* amorphous oxide of In and Zn in the atomic ratio 1:3, Zn atom (bonded to 4 O; 3.46 Å from the defect) at an O vacancy holding two H (charge 0; as two H on metals; the missing O was bonded to 1 In and 3 Zn; nearest metals In at 2.0 Å, Zn at 2.1 Å, Zn at 2.1 Å, Zn at 2.3 Å and In at 3.3 Å): DFT (r2SCAN) (remark: not checked against measurements; a learned potential made the glass; with the core hole its sign may differ) initial-state Zn 1s core-level binding energy shift relative to the Zn average in the defect-free film -0.05 eV, ΔEB(Zn 1s, initial state) with respect to the same site in the defect-free cell 0.12 eV
* amorphous In-Zn oxide (In:Zn = 1:1), O atom (bonded to 1 In and 2 Zn at 1.87 to 2.03 Å), defect-free, quenched sample 5: r2SCAN with semicore states (remark: such values missed their lab check; a learned potential made the glass) NQCC C_Q for ¹⁷O 4.51 MHz
* amorphous oxide of In and Ga in the atomic ratio 1:5, O atom (bonded to 3 Ga; to 1 In and 2 Ga without the defect; 1.62 Å from the defect) at interstitial H (charge -1; as a hydroxyl; nearest metals Ga at 2.6 Å, In at 2.7 Å, Ga at 2.8 Å, Ga at 2.9 Å and Ga at 3.2 Å): DFT (r2SCAN) (remark: not checked against measurements; a learned potential made the glass; metals trap two of the electrons, and in HSE06 such forms are almost never as stable as charge +1; includes a lasting rearrangement of the glass; without the cell's charged background, about 0.2 eV higher per unit of positive charge; with the core hole its sign may differ) initial-state O 1s core-level binding energy shift relative to the O average in the defect-free film 0.01 eV, ΔEB(O 1s, initial state) with respect to the same site in the defect-free cell -0.01 eV
* Os (P6_3/mmc, no. 194), Ta substituting for Os at the I2 intrinsic stacking fault on (0001): DFT (r2SCAN) (remark: not checked against measurements) segregation energy at the site closest to the fault plane (negative = bound) -0.318 eV
* bare Co(0001), C atom (bonded to H and 2 C, and to 2 Co of the surface) of intact adsorbed benzotriazole, coverage 1.19 per nm²: RPBE ΔSCF on r2SCAN+rVV10 geometries (remark: its lab check passed, but had no case like this) C 1s core-level binding energy relative to EF (calibrated against one experimental peak) 284.86 eV
* Ag at the grain boundary of a Σ7 (321)[-111] symmetric tilt bicrystal of fcc Rh, dopant on Rh site, 3.7 dopant atoms/nm²: PBEsol + Landauer transport (remark: the same calculation in r2SCAN missed its lab check on pure metals' clean boundaries; the solute changed the boundary's structure; may not be converged) RA_doped − RA_clean -0.004 fΩ m², specific resistance 0.503 fΩ m², mean probability of electron backscattering at the interface 53.5 %, Landauer conductance divided by cross-sectional area 1.065 ×10¹⁵ S/m²
* amorphous In-Ga-Zn oxide (In:Ga:Zn = 5:1:6), Zn atom (bonded to 4 O; 3.30 Å from the defect) at an O vacancy (charge 0; the missing O was bonded to 2 In and 1 Ga; nearest metals In at 1.6 Å, Ga at 1.7 Å, In at 2.4 Å, Zn at 3.3 Å and In at 3.6 Å): LAK on r2SCAN geometries (remark: such values missed their lab check; a learned potential made the glass; it may ionize in a larger cell) ⁶⁷Zn NMR quadrupolar coupling parameter C_Q 31.8 MHz
* α-Al2O3 (R-3c), Cr on Al's site, charge -1, spin 2, about C1 symmetry, nucleus: Al with 6 O at 1.85 to 1.99 Å, 3.47 Å from the atom with the most spin: r2SCAN on HSE06 geometries (remark: the isotropic part lacks core polarization) ²⁷Al Fermi contact coupling A_iso 3.12 MHz, ²⁷Al dipolar hyperfine coupling b (A∥ = a_iso + 2b) 0.57 MHz
* bare ruthenium (0001) substrate, band of the bend of CH bonded to two C and Ru (mixed with the C-C stretch of CH bonded to two C and Ru; the 2nd highest in wavenumber of 7 such; 2 modes per cell) at the reacting site after the step C5H5* → C5H4* + H* (earlier: Cp is adsorbed alone), cell area 1.0 nm²: rev-vdW-DF2 (remark: not checked against measurements; the product may have lower forms) IR intensity per cell from the dynamic dipole normal to the surface 0.2 km/mol
* Si dangling bond (backed by two Si and one O) with added O near the interface of HfO2/SiO2 on Si(001), 0.6 Å deep in Si, interface 1, top SiO2/Si(001) interface: TASK (remark: one site in one model; a lower structure may be missing; the passivant also bonds to other atoms; the defect moves or rebonds away from this site; the same calculation in HSE06 missed its lab check) Et − Ev (+1/-1), Si 0.63 eV
* a shorted capacitor of wurtzite Zn0.67Mg0.33O (0001) between V-ended VN(111) electrodes, 8 cation planes thick, ordered alloy with zigzag chains of the rarer cation, rock-salt VN strained to fit the film, single domain, planes counted from the interface that the polarization points away from: r2SCAN+rVV10 (remark: not checked against measurements; an electrode reconstructed; an interface reacted) mean QTAIM charge of the cations in cation plane 1 1.02 e, mean QTAIM charge of the cations in cation plane 2 1.36 e, mean QTAIM charge of the cations in cation plane 3 1.40 e, mean QTAIM charge of the cations in cation plane 4 1.40 e, mean QTAIM charge of the cations in cation plane 5 1.40 e, mean QTAIM charge of the cations in cation plane 6 1.40 e
* reaction MoH2Cp2* → MoH2(cyclo[CCHCHCHCH])(Cp)* + H* on Si-terminated tetragonal MoSi2(112) precovered with 6.1 Cl per nm², surface cell area 1.65 nm²: r2SCAN+rVV10//rev-vdW-DF2 (remark: the same calculation in rev-vdW-DF2 missed its lab check on clean surfaces' barriers; the surface itself rearranges; the layer rearranges into a higher form than its reference, and a lower one may exist; the search may have missed a lower arrangement of the layer; may include a further rebuilding of the surface) transition-state energy referenced to the vapour-phase reactant 0.88 eV
* LiNbO3-type TaLiO3, Pb_Li center: DFT (r2SCAN) net atomic charge of Pb from Bader analysis, defect charge state +3 2.18 e, net atomic charge of Pb from Bader analysis, defect charge state +1 1.41 e
* amorphous SiO2 with a surface OH density of 4.1 nm⁻², Si atom (in F2Si; bonded to 2 F, and to 2 O of the surface) of the adsorbed product of the step O-H* + O-SiF3* → (O)2SiF2* + HF (earlier: SiF4 binds at O-H and loses F as HF), adsorption density 0.69 nm⁻²: r2SCAN ΔSCF on r2SCAN+rVV10 geometries (remark: its lab check passed, but had no case like this; one small patch, and a learned potential made the glass; the surface is metastable, as it has a lower form; the product may have lower forms) Si 2p3/2 binding energy (referenced to the vacuum level of the adsorbate-free surface, calibrated to one measured line) 110.08 eV, Si 2p3/2 BE shift from the substrate signal 1.22 eV, Si 2p3/2 BE shift from the substrate line (initial-state part only) 0.54 eV, final-state component of the Si 2p3/2 CLS (referenced to the substrate line) 0.68 eV
* 4H-SiC (P6_3mc, no. 186), defect pair of a vanadium-for-Si substitution and a B-for-C substitution, 4H polytype, charge -1, spin 1/2, on the quasi-cubic site of C and the quasi-cubic site of Si, about Cs symmetry, nucleus: Si with 4 C at 1.86 to 1.89 Å, 3.11 Å from the atom with the most spin, mean of 2 alike: PBEsol on HSE06 geometries (remark: a mean over unlike nuclei or directions; sensitive to the k-mesh; the isotropic part lacks core polarization) A_iso(²⁹Si) -47.5 MHz, silicon-29 dipolar hyperfine coupling constant (A∥ − A_iso)/2 -1.56 MHz
* InP (F-43m, no. 216), ordered Mg-for-In substitution (1 per 8 In sites), F-43m In7MgP8 cell, zero net charge, (111)[11-2] shear deformation with all other strains free to relax: RPBE (remark: not checked against measurements; earlier instabilities weren't tested) theoretical shear strength at the first true-stress peak 3.73 GPa, engineering shear strain γm corresponding to the stress maximum 36.8 %, change in ideal shear strength relative to the pure host -15.5 %
* hydroxylated monoclinic HfO2(-111), with 2.3 terminal OH and 2.3 bridging OH per nm², ordered monolayer of the aminosilane C12H29NSi (O-H* + R-SiMe2(NMe2) → O-SiMe2R* + HNMe2, R = octyl), 2.29 molecules per nm², 1 per cell: optB88-vdW on rev-vdW-DF2 geometries (remark: this kind of calculation missed its lab check; such changes were mostly too negative) coating-induced vacuum level shift without band bending -0.36 eV
* W substituting for Al at the Σ3 (111)[1-10] symmetric tilt grain boundary in CsCl-type NiAl, with 3.52 solute atoms per square nanometre: r2SCAN + Landauer transport (remark: this method missed its lab check on pure metals' clean boundaries; may not be converged) RA_doped − RA_clean 0.543 fΩ m², specific resistance 1.24 fΩ m², mean probability of electron backscattering at the interface 57.3 %, Landauer conductance divided by cross-sectional area 0.4612 ×10¹⁵ S/m²
* C2H4(ads) → CH2CH(ads) + H(ads) on RuAl(110) with mixed Al/Ru termination: harmonic transition-state theory on rev-vdW-DF2 (remark: this method missed its lab check on barriers) base-10 logarithm of the forward reaction rate constant in s⁻¹ at 200 °C 11.3, base-10 logarithm of the forward reaction rate constant in s⁻¹ at 300 °C 11.6, base-10 logarithm of the forward reaction rate constant in s⁻¹ at 400 °C 11.8, 300 °C reverse rate constant per site at unit coverages, log10(k/s⁻¹) 9.1, log₁₀ of the surface reaction probability per collision from the gas phase at 300 °C 0.0
* bare molybdenum (110) substrate, band of the C-H stretch of CH bonded to two C and two Mo (the lower in wavenumber of 2 such; one mode per cell) at the reacting site after the step C5H5* → C5H4* + H* (earlier: Cp is adsorbed alone), cell area 1.1 nm²: rev-vdW-DF2 (remark: such values missed their lab check in r2SCAN+rVV10; the product may have lower forms) ν̃_harm 2720 1/cm
* initially bare Ge(100), with buckled dimers (p(2×2)), after adsorbing 4.7 I per nm², removal of one surface atom as GeI(g), 1.28 nm² cell: RPBE//r2SCAN+rVV10 (remark: not checked against measurements; an upper bound) removal energy at the easiest site found, with any ligands taken from the surface 2.91 eV
* aqueous [Ti(C3H2O4)(H2O)4]⁺, octahedral, doublet, ligand bound by 2 carboxyl O; ligand, in any protonation state: malonate: ωB97M-V/SMD//B3LYP-D4 with no outer waters WBI_min(Ti–O_carboxyl) 0.52, largest Wiberg index of the Ti–O bonds to carboxyl donor atoms 0.65, lowest Wiberg index between titanium and an aqua ligand 0.32, Ti–H₂O Wiberg bond order (highest value) 0.38
* reaction PtCl2(CO)2* → PtCl2(CO)* + CO* on Si-terminated PtSi(011) (axes b < a < c) precovered with 5.7 Cl per nm², surface cell area 1.58 nm²: rev-vdW-DF2 (remark: this method missed its lab check on clean surfaces' barriers; the saddle has no imaginary mode on a rigid slab; the surface itself rearranges; the layer rearranges into a higher form than its reference, and a lower one may exist; it binds differently on the clean surface; the clean surface's value is doubtful) transition-state destabilization relative to the clean surface, both energies referenced to the gas (positive = less stable) 2.39 eV
* a single Os adatom on bare AlN(10-10): r2SCAN+rVV10 (remark: this method missed its lab check on metal adatoms; functionals disagree on its spin) energy change on adsorbing an isolated atom on the surface (negative if bound) -3.486 eV
* P42/nmc tetragonal ZrO2 containing 3.12% silicon and 3.12% tin on the metal sites, fully relaxed Zr30SiSnO64 supercell, one special quasi-random structure: r2SCAN+rVV10 mean Z* of Si 3.81 e, mean Z* of Zr 5.42 e, mean Z* of Sn 4.43 e, mean Z* of O -2.67 e
* amorphous oxide of In and Zn in the atomic ratio 1:2, O atom (bonded to 1 In and 3 Zn; 2.66 Å from the defect) at an O vacancy holding one H (charge +1; as H on metal; the missing O was bonded to 1 In and 3 Zn; nearest metals Zn at 1.7 Å, In at 1.9 Å, Zn at 2.2 Å, Zn at 2.7 Å and In at 3.3 Å): DFT (r2SCAN) (remark: such values missed their lab check; a learned potential made the glass) NQCC C_Q for ¹⁷O -3.24 MHz, quadrupolar asymmetry parameter ηQ 0.66
* Cd-substituted InSb (F-43m, 6.25% Cd occupancy on the In site, 9.0×10²⁰ cm⁻³), ordered doping with neutral centers, lattice parameters constrained to undoped r2SCAN+rVV10 values, excluding spin-orbit coupling: HSE06 on r2SCAN geometries (remark: this method missed its lab check) shift of the absorption edge to higher energy 0.606 eV, hole Drude effective mass 0.392 m0, bare plasma frequency ωp 1.78 eV
* NbAs (I4_1md, no. 109), freestanding 1.73-nm-thick (100)-oriented thin film, conduction along [001] at 300 K, 10 atomic planes thick: PBEsol + non-self-consistent spin-orbit coupling on rescaled r2SCAN geometries (remark: not checked against measurements; functionals differ widely on its moments; very sensitive to the Fermi level) ballistic Landauer conductance per unit width at μ − EF = -0.2 eV 2.19 G₀/nm, ballistic Landauer conductance per unit width at μ − EF = -0.1 eV 1.88 G₀/nm, ballistic Landauer conductance per unit width at μ − EF = +0.1 eV 3.34 G₀/nm, ballistic Landauer conductance per unit width at μ − EF = +0.2 eV 3.60 G₀/nm
* a-In–Ga–Zn–O with cation ratio In:Ga:Zn = 10:1:1, O atom (bonded to 4 In; to 3 In and 1 Ga without the defect; 3.35 Å from the defect) at an O vacancy (charge 0; the missing O was bonded to 3 In and 1 Ga; nearest metals Ga at 1.5 Å, In at 2.2 Å, In at 2.2 Å, In at 2.8 Å and In at 3.6 Å): DFT (r2SCAN) (remark: such values missed their lab check; a learned potential made the glass; the structure isn't a minimum in HSE06; includes a lasting rearrangement of the glass) NQCC C_Q for ¹⁷O 2.23 MHz, quadrupolar asymmetry parameter ηQ 0.76
* layered hexagonal (held flat) GaN with Ca on 16.7% of the cation sites and Si on 16.7% of the cation sites, clamped to the wurtzite phase's (0001) plane at +2% biaxial strain, one quasi-random Ga32Ca8Si8N48 cell: HSE06 on r2SCAN+rVV10 geometries (remark: not checked against measurements) energy of the highest occupied state measured from the wurtzite film's, with the anions as the common reference 0.23 eV, ΔEc (conduction-band edge minus that of the wurtzite film, anion-referenced) 0.08 eV
* CdS (P6_3mc, no. 186), WZ, [10-10] tension, other σij = 0: RPBE true stress σ at a tensile strain of 15% 6.39 GPa, true stress σ at a tensile strain of 15.7% 6.41 GPa, true stress σ at a tensile strain of 16.2% 6.36 GPa, true stress σ at a tensile strain of 16.9% 6.22 GPa, true stress σ at a tensile strain of 17.5% 5.48 GPa
* Al(N(CH3)2)3 adsorbed on Al/Cu-terminated θ-CuAl2(101): r2SCAN+rVV10//rev-vdW-DF2 (remark: the same calculation in rev-vdW-DF2 missed its lab check) adsorption energy E_ads (negative = bound) -2.70 eV, formation energy relative to Al(s), CH4(g), NH3(g) and H2(g) 3.02 eV